Simulation summary

* trigonal Pd2Al3 in P-3m1, No. 164, free-standing (0001) nanofilm (thickness 2.06 nm), 20-atomic-layer slab, Al-terminated on both sides, unrelaxed spacing of 1.02 Å to the subsurface Pd layer, T = 300 K, transport along [11-20], projected onto atomic spheres: r2SCAN meta-GGA relative contribution of atomic layer 7 from the top (palladium) to the ballistic conductance 10.2 %, relative contribution of atomic layer 8 from the top (aluminum) to the ballistic conductance 1.8 %, relative contribution of atomic layer 9 from the top (palladium) to the ballistic conductance 10.0 %, relative contribution of atomic layer 10 from the top (aluminum) to the ballistic conductance 2.0 %
* cubic Nb (niobium) in Im-3m, No. 229, free-standing (110) nanofilm (thickness 3.99 nm), 17 atomic layers thick, [1-1-1] transport at 300 K, states projected onto atom-centered spheres: r2SCAN meta-GGA (remark: a lower magnetic state may have been missed) proportion of the total ballistic conductance G_bal in atomic plane 1, counting from the top 5.7 %, proportion of the total ballistic conductance G_bal in atomic plane 2, counting from the top 4.6 %, proportion of the total ballistic conductance G_bal in atomic plane 3, counting from the top 5.9 %, proportion of the total ballistic conductance G_bal in atomic plane 4, counting from the top 6.0 %, proportion of the total ballistic conductance G_bal in atomic plane 5, counting from the top 6.2 %, proportion of the total ballistic conductance G_bal in atomic plane 6, counting from the top 6.1 %